First-principles data

Q: What does r²SCAN+U give for U2(C2O4)F6·2H2O in No. 15 (temp. 300 K)?
A: The anharmonic phonon linewidth as a percentage of phonon frequency (weighted by heat capacity) is 3.7.

Q: What does r²SCAN+U give for MgMnP4O12 in C2/c (at 600 K)?
A: The anharmonic phonon linewidth as a percentage of phonon frequency (weighted by heat capacity) is 5.6.

Task: estimate the DFT (r2SCAN) result for Ag6CrSiO8 in I41/amd (at 300 K).
Answer: anharmonic phonon linewidth as a percentage of phonon frequency (weighted by heat capacity) 5.3

Q: What does DFT (r2SCAN) give for PrSO4Cl in No. 14 (temp. 300 K)?
A: The anharmonic phonon linewidth as a percentage of phonon frequency (weighted by heat capacity) is 3.1.